Simulation summary

Compound; Space group; Case; measured; Method; Electron affinity χ [eV]
Al1 Ga3 Sb4 (210); P-43m; outermost layer a half layer of Sb, subsurface GaAl, from the bulk band edges; -; HSE; 3.67
Br2 Li1 Rb1 (130); Cmcm; outermost layer Li, subsurface Rb, from the bulk band edges; -; HSE; 1.02
Gd1 S3 Sc1 (001); Pnma; outermost layer 2 S, subsurface S, from the bulk band edges; -; HSE; 3.48
Se1 Te1 Zn2 (102); I-42d; outermost layer Zn, subsurface Zn2Te2Se2, from the bulk band edges; -; HSE; 3.60
As4 Se8 Si1 (100); F-43m; outermost layer As2Se4, subsurface Si, from the bulk band edges; -; HSE; 4.45
Al2 Cu2 S1 Te3 (11-1); C2; outermost layer CuAlTeS, subsurface Cu, from the bulk band edges; -; HSE; 3.55
InTaO4; Pnc2; (010) surface, ending in O over O, from the bulk band edges; -; r²SCAN; 5.11
Ba5 F1 O12 V3 (10-10); P63/m; outermost layer BaO2, subsurface Ba2O, from the bulk band edges; -; r²SCAN; 1.38
Hg1 Se2 Zn1 (110); Pna21; outermost layer Hg, subsurface Se, from the bulk band edges; -; r²SCAN+rVV10; 5.16
cubic Ca3AsN (100); -; outermost layer a half layer of Ca2N, subsurface CaAs, from the bulk band edges; -; HSE; 0.94
Co1 F6 Na1 Rb2 (001); Immm; outermost layer NaCoF4, subsurface F, from the bulk band edges; -; r²SCAN+U; 5.21
CuBe2GaS4; I-42m; (110) surface, ending in Be2S2 over CuGaS2, from the bulk band edges; -; r²SCAN; 3.38
Ca2 In1 O6 Rh1 (010); P21/c; outermost layer O, subsurface O and Ca, from the bulk band edges; -; HSE; 5.33
YCrO4F; C2/m; (001) surface, ending in O over Cr, from the bulk band edges; -; HSE; 5.65
half-Heusler YNiSb (100); -; outermost layer a half layer of Ni, subsurface YSb, from the bulk band edges; -; r²SCAN; 3.30
paralstonite barium calcium carbonate (11-22); -; outermost layer O, subsurface O, O and Ba3C2O4, from the bulk band edges; -; r²SCAN; 0.89
B2 Ca1 Mn1 O6 (01-12); R-3; outermost layer a half layer of O, subsurface B, O, a half layer of O and CaMn, from the bulk band edges; -; r²SCAN+U; 5.20
Ca2 Fe3 O8 (01-1); P-1; outermost layer O, subsurface O and Ca, from the bulk band edges; -; HSE; 4.54
Ag2 Ba1 P2 Sr1 (10-11); P-3m1; outermost layer a half layer of Sr, subsurface Ag, from the bulk band edges; -; HSE; 1.62
Sb2Se3; P21/m; (10-1) surface, ending in Se over SbSe2, from the bulk band edges; Sb2Se3 (Pnma): electron affinity = 4.15 eV; r²SCAN+rVV10; 4.44
Ca1 N2 Sr1 (001); C2/m; outermost layer Ca, subsurface N, from the bulk band edges; -; HSE; 1.08
Ba2 F2 Mn2 O1 Se2 (101); I4/mmm; outermost layer a half layer of MnO, subsurface Ba, from the bulk band edges; -; r²SCAN; 1.38
Au2 F8 Pd1 (11-1); P21/c; outermost layer a half layer of F, subsurface F (out of AuF), Au (out of AuF), a half layer of F and F, from the bulk band edges; -; r²SCAN; 6.99
SnF3; Fm-3m; (100) surface, ending in F over Sn2F4, from the bulk band edges; -; HSE; 4.16
Ag2PdF6; P42/mnm; (001) surface, ending in Ag over 2 F, from the bulk band edges; -; HSE; 5.02
As2 S2 Se1 (110); P21/c; outermost layer As, subsurface Se, from the bulk band edges; -; HSE; 3.99
La1 O3 Pt1 (010); Pbcm; outermost layer LaO2, subsurface Pt, from the bulk band edges; -; r²SCAN; 4.76
CdC10N2H8I2; Cmmm; (021) surface, ending in 4 H over C4I, from the bulk band edges; -; HSE; 3.74
Mg2 O8 Sn3 (11-20); P63mc; outermost layer O, subsurface a half layer of Sn2O2 and Mg2SnO4, from the bulk band edges; -; HSE; 3.80
alpha-lead monoxide (103); P4/nmm; outermost layer Pb, subsurface O, from the bulk band edges; -; HSE; 3.02
Cu5 O12 P2 (100); P-1; outermost layer O (out of 3 O), subsurface O, a half layer of P, 2 O (out of 3 O) and O, from the bulk band edges; -; r²SCAN; 8.39
BaNb8O14; Pbam; (100) surface, ending in 3 O over O, from the bulk band edges; -; HSE; 5.22